DFT results

1. AuCd₂AlSe₄ (I4̄2m): N12 energy of formation -0.45 eV/atom